{"formula": "Co at the (21-31) TB in hcp Ru", "case": "Ru-site substitution, d = 0.9 Å from the GB plane, GB area per solute 0.93 nm²", "xc": "r2SCAN", "remark": "this method missed its lab check", "energy of the segregated solute minus that of the solute on a substitutional site in bulk Ru [eV]": -0.50}